At the r²SCAN+rVV10 level, the reaction Al-O + HBr → Al-Br + H-O of one molecule with one Al-O bond in amorphous-phase Al3O3N (at one 1.95 Å bond picked for a low transition state, with the attacked Al bonded to 4 O and 1 N, and the leaving O to 3 Al at angles of 109° and 138° to the bond, in the product) (remark: a learned potential made the glass; other bonds change too; the molecule falls apart with no barrier) shows a Bader charge of the attacked Al of 2.47 e, a Bader charge of the leaving O of -1.53 e, a Bader charge of the molecule's Br of -0.78 e and a Bader charge of the transferred H of 0.63 e.
According to r²SCAN+rVV10, the reaction Al-O + HCl → Al-Cl + H-O of one molecule with one Al-O bond in amorphous-phase Al2SiO5 (at one 1.92 Å bond picked for a low transition state, with the attacked Al bonded to 5 O, and the leaving O to 3 Al at angles of 124° and 127° to the bond, in the product) (remark: a learned potential made the glass) has a Bader charge of the attacked Al of 2.49 e, a Bader charge of the leaving O of -1.52 e, a Bader charge of the molecule's Cl of -0.77 e and a Bader charge of the transferred H of 0.63 e.
At the r²SCAN+rVV10 level, the reaction Al-O + HF → Al-F + H-O of one molecule with one Al-O bond in amorphous-phase LaAlO3 (at one 1.77 Å bond picked as typical, with the attacked Al bonded to 4 O, and the leaving O to 1 Al and 3 La at angles of 98°, 101° and 139° to the bond, before the molecule comes) (remark: a learned potential made the glass) shows a Bader charge of the attacked Al of 2.45 e and a Bader charge of the leaving O of -1.51 e.